First-principles data

Formula & System & Theory & Remark & Transition level above valence band of In0.5Ga0.5As (+3/+1) [eV] & Transition level below conduction band of In0.5Ga0.5As (+3/+1) [eV] & Transition level above valence band of amorphous Al2O3 (+3/+1) [eV] & Transition level below conduction band of amorphous Al2O3 (+3/+1) [eV] & Transition level above valence band of In0.5Ga0.5As (+2/+1) [eV] & Transition level below conduction band of In0.5Ga0.5As (+2/+1) [eV] \\
\hline
missing As atom near the Al$_2$O$_3$/In$_{0.5}$Ga$_{0.5}$As(001) interface, As-terminated on the In$_{0.5}$Ga$_{0.5}$As side & 3.8 Å into the In0.5Ga0.5As from interface 1, the upper As-terminated (001) face of In0.5Ga0.5As against Al2O3, at a site bonded to 2 Ga + 2 In & HSE & one site in one model; one charge is only metastable; includes a wider rearrangement of the stack; this method missed its lab check & -0.28 & 0.80 & 3.79 & 1.65 & -0.69 & 1.21 \\